Calculated properties

tetragonal Cs4WO5 [I4, No. 79] by DFT-HSE06 -> me* 0.53 m₀
monoclinic SnGe5Se6 [P2/m, No. 10] by DFT-r2SCAN -> mass density 5.746 g cm⁻³, ⟨dNN⟩ 2.802 angstrom, a-axis lattice constant 6.982 angstrom, b-axis length 4.016 angstrom, lattice constant c 9.849 angstrom, lattice parameter β (conventional cell) 90.11 deg
monoclinic NbSn2S6 [C2/m, No. 12], uniaxial strain ∥ [001]: -1.5% by r2SCAN+D3(BJ) -> a-axis lattice constant 13.34 angstrom, b-axis length 3.558 angstrom, lattice constant c 8.576 angstrom, mass density 4.372 g cm⁻³, ⟨dNN⟩ 2.505 angstrom, shortest Nb–X distance (X in the first shell) 2.469 angstrom
SrAsP2 [P-1] by evGW0@PBEsol -> calculated Eg^dir 1.473 eV
tetragonal Ge7Si [P-4m2, No. 115], uniaxial strain ∥ [100]: +2% by HSE03 -> calculated band gap Eg 0.48 eV
monoclinic Ba3Zn2Sn4 [C2/m, No. 12] by SevenNet-l3i5 (machine-learned potential) -> polycrystalline shear modulus in the Voigt-Reuss-Hill approximation 13.14 GPa, Young's modulus (Voigt–Reuss–Hill average) 33.90 GPa, VRH Poisson's ratio 0.290, polycrystalline longitudinal sound velocity 2.819 km s⁻¹, transverse sound velocity vt of the polycrystalline aggregate 1.533 km s⁻¹, θD from the mean sound velocity 157.8 K
monoclinic Ge3Si4C3 [Cm, No. 8], at 8 GPa by DFT-r2SCAN (remark: doubtful: the cell's symmetry or starting geometry may have kept it from a lower structure) -> distance from germanium to the furthest atom in its first coordination sphere 2.419 angstrom, ΔV/V0 -6.986 %
rhombohedral Ti3WC2N2 [R-3m, No. 166] by N12 -> V/N 9.5 Å3/atom
tetragonal Nb3Ni4 [I4/mmm, No. 139], under biaxial strain of +1.5% in the (110) plane by CHGNet 0.3.0 (machine-learned potential) -> strain-induced change in total energy 4.324 meV/atom, avg. in-plane stress (+ = tension) 3.126 GPa
trigonal InGeO3 [P-31m, No. 162] by DFT-HSE06 -> me* 0.25 m₀
RaAs2O6 [P-31m] by DFT-PBEsol -> V/N 14.1 Å3/atom
tetragonal Cu9AuSn2 [P4/mmm, No. 123] by BLYP (remark: doubtful: it includes the strain energy of another functional's geometry) -> formation energy from the elements 0.18 eV per atom
orthorhombic YAg4Ga [Cmmm, No. 65] by DFT-PBEsol -> compression modulus 102 GPa
orthorhombic Ag2In4BiSbSe4 [C222, No. 21] by DFT (LDA) -> V/N 29.5 Å3/atom
Mg2Hg3ZnS6 [P3m1], at 1 GPa by DFT-HSE06 -> calculated band gap Eg 1.52 eV
hexagonal CaPdO3 [P6_3mc, No. 186] by DFT-PBEsol -> V/N 13.2 Å3/atom